Computed values

[MS-B86bl] Na6Np2O7N [Cm, No. 8], intermediate pair: total spin moment m_s of the cell = 6 μB, highest spin moment of any atom = 2.078 μB
[r2SCAN] copper tantalum oxide CuTa2O6 [P-1, No. 2], (100) facet, d_slab = 3.6 Å (remark: not the ground state): ionization potential = 6.28 eV
[HSE06] Au2Ag7Ga2 intermetallic [C2/m, No. 12], (010) facet, d_slab = 8.0 Å: work function φ = 4.26 eV
[HSE06] W4Cr9 intermetallic [R-3m, No. 166]: V/N = 12.7 Å3/atom